DFT results

| formula | system | functional | remark | quadrupole interaction constant C_Q of the ⁷¹Ga nucleus [MHz] |
|---|---|---|---|---|
| InGaZnO4 (amorphous) | Ga atom (bonded to 4 O; to 5 O without the defect; 2.41 Å from the defect) at an O vacancy (charge 0; the missing O was bonded to 2 Ga and 2 Zn; nearest metals Ga at 1.4 Å, Zn at 1.6 Å, Zn at 2.3 Å, Ga at 2.4 Å and Zn at 3.5 Å) | LAK on r2SCAN geometries | such values missed their lab check; a learned potential made the glass | 19.1 |